DFT results

When Zr2Co2Ni [Immm] is calculated with TM (remark: doubtful: it includes the strain energy of another functional's geometry), the E_f is -0.28 eV per atom.
When HfGeN2O [Cc] is calculated with mBJ, the hole effective mass m_h* harmonically averaged over directions is 3.464 m0.
When Rb2MgMnF6 [P4/mmm] (+1.5% biaxial strain in the (001) plane, other dimensions held) is calculated with PBEsol+U (remark: not the ground state), the net magnetization is 0.50 μB per atom.
When rock-salt strontia is calculated with DFT-r2SCAN, the calculated minimum direct energy gap is 3.846 eV. As measured, it has a smallest direct gap of 5.79 eV (NaCl structure, 2 K, at X).